First-principles data

hexagonal Ru5Pt in P-6m2, (0001) biaxial strain, ε = +0.75%
functional: DFT-PBE
density of states within about 0.2 eV of the Fermi level: 0.978 states/eV per atom
energy relative to the unstrained cell: 2.745 meV/atom
mean in-plane stress, positive in tension: 4.301 GPa

Ru3Ni in Pmmm, +1% biaxial strain in the (001) plane
functional: DFT-PBEsol
density of states within about 0.2 eV of the Fermi level: 1.211 states/eV per atom
mean Fermi velocity: 3.778 10⁵ m/s
energy relative to the unstrained cell: 4.441 meV/atom
mean in-plane stress, positive in tension: 6.021 GPa